Formula & Symmetry & Method & Average volume per atom [Å³ per atom] \\
\hline
Sr2AlOsO6 & C2, no. 5 & r2SCAN+rVV10 & 11.5 \\
CsRu(PO4)2 & C2/m, no. 12 & r2SCANh & 15.4 \\
Hg2NiWO6 & R3, no. 146 & r2SCAN+U & 14.3 \\
Ti3Fe9Si4 & Pm-3m, no. 221 & r2SCAN meta-GGA & 11.1 \\